Calculated properties

monoclinic Sn$_{2}$AgLa$_{2}$ (C2/m)
functional: DFT-r2SCAN
La 5d PDOS per atom integrated over occupied states: 2.1
occupied La 5d band center relative to the Fermi level: -1.96 eV
La 4f PDOS per atom integrated over occupied states: 0.1
occupied La 4f band center relative to the Fermi level: -1.47 eV
Ag 4d PDOS per atom integrated over occupied states: 9.7
occupied Ag 4d band center relative to the Fermi level: -5.25 eV

triclinic C$_{20}$H$_{36}$N$_{2}$O$_{4}$ (P$\bar{1}$)
functional: r2SCAN+rVV10
C 2p PDOS per atom integrated over occupied states: 3.0
occupied C 2p band center relative to the valence band maximum: -3.82 eV
H 1s PDOS per atom integrated over occupied states: 0.7
occupied H 1s band center relative to the valence band maximum: -4.16 eV
O 2p PDOS per atom integrated over occupied states: 4.7
occupied O 2p band center relative to the valence band maximum: -3.04 eV

Cu5O4(PO4)2 (P21/c)
functional: DFT-r2SCAN
Cu 3d PDOS per atom integrated over occupied states: 9.1
occupied Cu 3d band center relative to the Fermi level: -2.95 eV
P 3p PDOS per atom integrated over occupied states: 1.1
occupied P 3p band center relative to the Fermi level: -5.82 eV
O 2p PDOS per atom integrated over occupied states: 5.0
occupied O 2p band center relative to the Fermi level: -3.73 eV

monoclinic RhBa$_{6}$I$_{3}$Br$_{2}$ (C2/m)
functional: r2SCAN+rVV10
Br 4p PDOS per atom integrated over occupied states: 5.8
occupied Br 4p band center relative to the Fermi level: -6.15 eV

trigonal Ti$_{3}$CPN (P$\bar{3}$m1)
functional: DFT-r2SCAN
N 2p PDOS per atom integrated over occupied states: 4.2
occupied N 2p band center relative to the Fermi level: -5.54 eV

monoclinic Cr$_{3}$Mn$_{2}$Co$_{3}$O$_{16}$ (Cm)
functional: r2SCAN+U
O 2p PDOS per atom integrated over occupied states: 4.8
occupied O 2p band center relative to the valence band maximum: -3.65 eV

triclinic C$_{9}$H$_{18}$Cl$_{2}$N$_{6}$OS (P$\bar{1}$)
functional: r2SCAN+rVV10
C 2p PDOS per atom integrated over occupied states: 2.6
occupied C 2p band center relative to the valence band maximum: -5.46 eV
H 1s PDOS per atom integrated over occupied states: 0.6
occupied H 1s band center relative to the valence band maximum: -6.25 eV
O 2p PDOS per atom integrated over occupied states: 5.0
occupied O 2p band center relative to the valence band maximum: -4.36 eV

monoclinic Au$_{3}$Rb$_{6}$ICl$_{2}$ (C2/m)
functional: r2SCAN+rVV10
Cl 3p PDOS per atom integrated over occupied states: 5.8
occupied Cl 3p band center relative to the valence band maximum: -1.94 eV

CaMn2Bi2 (P-3m1)
functional: r2SCAN+rVV10
Mn 3d PDOS per atom integrated over occupied states: 5.4
occupied Mn 3d band center relative to the valence band maximum: -3.90 eV
Bi 6s PDOS per atom integrated over occupied states: 1.8
occupied Bi 6s band center relative to the valence band maximum: -11.26 eV
Bi 6p PDOS per atom integrated over occupied states: 4.6
occupied Bi 6p band center relative to the valence band maximum: -2.67 eV

CoMn2Ti3(PO4)6 (P1)
functional: r2SCAN+U
Co 3d PDOS per atom integrated over occupied states: 7.1
occupied Co 3d band center relative to the valence band maximum: -2.18 eV
Mn 3d PDOS per atom integrated over occupied states: 5.1
occupied Mn 3d band center relative to the valence band maximum: -2.85 eV
Ti 3d PDOS per atom integrated over occupied states: 1.9
occupied Ti 3d band center relative to the valence band maximum: -5.38 eV

cubic double perovskite MoZnSr$_{2}$O$_{6}$
functional: DFT-r2SCAN
Zn 3d PDOS per atom integrated over occupied states: 9.9
occupied Zn 3d band center relative to the valence band maximum: -4.09 eV
Mo 4d PDOS per atom integrated over occupied states: 3.4
occupied Mo 4d band center relative to the valence band maximum: -4.60 eV
O 2p PDOS per atom integrated over occupied states: 5.1
occupied O 2p band center relative to the valence band maximum: -2.41 eV

CaMnAgP (P4/nmm)
functional: DFT-r2SCAN
Mn 3d PDOS per atom integrated over occupied states: 5.7
occupied Mn 3d band center relative to the Fermi level: -3.58 eV
Ag 4d PDOS per atom integrated over occupied states: 9.9
occupied Ag 4d band center relative to the Fermi level: -5.05 eV
P 3p PDOS per atom integrated over occupied states: 4.5
occupied P 3p band center relative to the Fermi level: -4.10 eV

orthorhombic Al$_{3}$Ta$_{5}$ (Cmmm)
functional: DFT-r2SCAN
Ta 5d PDOS per atom integrated over occupied states: 4.1
occupied Ta 5d band center relative to the Fermi level: -2.04 eV
Al 3p PDOS per atom integrated over occupied states: 2.3
occupied Al 3p band center relative to the Fermi level: -3.23 eV

orthorhombic GaMn$_{4}$C$_{2}$ (Cmcm)
functional: DFT-r2SCAN
C 2p PDOS per atom integrated over occupied states: 3.4
occupied C 2p band center relative to the Fermi level: -4.95 eV

orthorhombic ThCuTlTe$_{3}$ (Cmcm)
functional: r2SCAN+rVV10
Tl 6s PDOS per atom integrated over occupied states: 1.9
occupied Tl 6s band center relative to the valence band maximum: -4.78 eV
Tl 6p PDOS per atom integrated over occupied states: 1.0
Cu 3d PDOS per atom integrated over occupied states: 9.8
occupied Cu 3d band center relative to the valence band maximum: -1.97 eV
Th 6d PDOS per atom integrated over occupied states: 2.5

hexagonal Al$_{3}$IrCa$_{3}$Ge$_{2}$ (P$\bar{6}$2m)
functional: DFT-r2SCAN
Ge 4p PDOS per atom integrated over occupied states: 3.6
occupied Ge 4p band center relative to the Fermi level: -1.91 eV

A-site-ordered perovskite Fe$_{4}$Cu$_{3}$LuO$_{12}$
functional: r2SCAN+U
Fe 3d PDOS per atom integrated over occupied states: 5.6
occupied Fe 3d band center relative to the valence band maximum: -5.52 eV
O 2p PDOS per atom integrated over occupied states: 5.1
occupied O 2p band center relative to the valence band maximum: -3.09 eV

rhombohedral AlPb$_{4}$Sb$_{3}$O$_{13}$ (R3m)
functional: DFT-r2SCAN
Pb 6s PDOS per atom integrated over occupied states: 1.8
occupied Pb 6s band center relative to the valence band maximum: -5.48 eV
Pb 6p PDOS per atom integrated over occupied states: 1.0
occupied Pb 6p band center relative to the valence band maximum: -3.20 eV
Al 3p PDOS per atom integrated over occupied states: 0.7
occupied Al 3p band center relative to the valence band maximum: -3.92 eV

orthorhombic Mg$_{2}$SiO$_{4}$ (Fddd)
functional: DFT-r2SCAN
Si 3p PDOS per atom integrated over occupied states: 0.9
occupied Si 3p band center relative to the valence band maximum: -3.90 eV
O 2p PDOS per atom integrated over occupied states: 5.3
occupied O 2p band center relative to the valence band maximum: -2.31 eV

monoclinic Au$_{2}$GeV$_{2}$Se$_{4}$ (P2$_{1}$/c)
functional: r2SCAN+rVV10
V 3d PDOS per atom integrated over occupied states: 3.9
occupied V 3d band center relative to the Fermi level: -2.11 eV
Se 4p PDOS per atom integrated over occupied states: 4.4
occupied Se 4p band center relative to the Fermi level: -3.47 eV

Pd7Bi2SbAs2 (I4/mmm)
functional: DFT-r2SCAN
As 4p PDOS per atom integrated over occupied states: 3.4
occupied As 4p band center relative to the Fermi level: -3.88 eV

Ti2Pd4Cu3 (C2/m)
functional: DFT-r2SCAN
Ti 3d PDOS per atom integrated over occupied states: 2.8
occupied Ti 3d band center relative to the Fermi level: -2.32 eV
Pd 4d PDOS per atom integrated over occupied states: 9.3
occupied Pd 4d band center relative to the Fermi level: -3.56 eV
Cu 3d PDOS per atom integrated over occupied states: 9.7
occupied Cu 3d band center relative to the Fermi level: -2.86 eV

hexagonal Bi$_{2}$PdHf$_{6}$ (P$\bar{6}$2m)
functional: DFT-r2SCAN
Bi 6p PDOS per atom integrated over occupied states: 3.5
occupied Bi 6p band center relative to the Fermi level: -3.95 eV

cubic Ta$_{3}$SiN$_{4}$ (Pm$\bar{3}$m)
functional: DFT-r2SCAN
Ta 5d PDOS per atom integrated over occupied states: 3.3
occupied Ta 5d band center relative to the Fermi level: -4.63 eV
Si 3p PDOS per atom integrated over occupied states: 1.2
occupied Si 3p band center relative to the Fermi level: -7.18 eV
N 2p PDOS per atom integrated over occupied states: 4.1
occupied N 2p band center relative to the Fermi level: -6.74 eV

tetragonal Al$_{6}$ZnCuLa$_{2}$ (P4mm)
functional: DFT-r2SCAN
La 5d PDOS per atom integrated over occupied states: 2.4
occupied La 5d band center relative to the Fermi level: -2.30 eV
La 4f PDOS per atom integrated over occupied states: 0.1
occupied La 4f band center relative to the Fermi level: -1.76 eV
Cu 3d PDOS per atom integrated over occupied states: 9.7
occupied Cu 3d band center relative to the Fermi level: -3.76 eV

LaZr2Rh2 (I4/mmm)
functional: DFT-r2SCAN
La 5d PDOS per atom integrated over occupied states: 2.1
occupied La 5d band center relative to the Fermi level: -1.83 eV
La 4f PDOS per atom integrated over occupied states: 0.1
occupied La 4f band center relative to the Fermi level: -1.57 eV
Zr 4d PDOS per atom integrated over occupied states: 3.0
occupied Zr 4d band center relative to the Fermi level: -2.10 eV

cubic Fe$_{4}$Cu$_{3}$YbO$_{12}$ (Im$\bar{3}$)
functional: r2SCAN+U
Fe 3d PDOS per atom integrated over occupied states: 5.6
occupied Fe 3d band center relative to the Fermi level: -5.54 eV
O 2p PDOS per atom integrated over occupied states: 5.0
occupied O 2p band center relative to the Fermi level: -3.08 eV

orthorhombic BiAgLa$_{2}$S$_{5}$ (Pnma)
functional: DFT-r2SCAN
Ag 4d PDOS per atom integrated over occupied states: 9.8
occupied Ag 4d band center relative to the valence band maximum: -3.51 eV
La 5d PDOS per atom integrated over occupied states: 1.7
La 4f PDOS per atom integrated over occupied states: 0.2
occupied La 4f band center relative to the valence band maximum: -1.81 eV
Bi 6s PDOS per atom integrated over occupied states: 2.0

Ti3Cu2Ga (P4/mmm)
functional: DFT-r2SCAN
Ga 4p PDOS per atom integrated over occupied states: 2.5
occupied Ga 4p band center relative to the Fermi level: -3.38 eV

monoclinic Au$_{4}$Cu$_{2}$Y$_{3}$ (C2/m)
functional: DFT-r2SCAN
Y 4d PDOS per atom integrated over occupied states: 2.1
occupied Y 4d band center relative to the Fermi level: -2.71 eV
Cu 3d PDOS per atom integrated over occupied states: 9.8
occupied Cu 3d band center relative to the Fermi level: -2.75 eV
Au 5d PDOS per atom integrated over occupied states: 9.6
occupied Au 5d band center relative to the Fermi level: -5.03 eV

tetragonal KIn(C$_{2}$O$_{4}$)$_{2}$·4H$_{2}$O (I4$_{1}$/a)
functional: r2SCAN+rVV10
K 3p PDOS per atom integrated over occupied states: 6.0
occupied K 3p band center relative to the valence band maximum: -9.99 eV
In 5s PDOS per atom integrated over occupied states: 0.6
occupied In 5s band center relative to the valence band maximum: -6.03 eV
In 5p PDOS per atom integrated over occupied states: 0.8
occupied In 5p band center relative to the valence band maximum: -5.37 eV

trigonal CoBa$_{3}$Sb$_{2}$O$_{9}$ (P$\bar{3}$m1)
functional: r2SCAN+U
Sb 5p PDOS per atom integrated over occupied states: 1.1
occupied Sb 5p band center relative to the valence band maximum: -5.11 eV
O 2p PDOS per atom integrated over occupied states: 5.2
occupied O 2p band center relative to the valence band maximum: -2.46 eV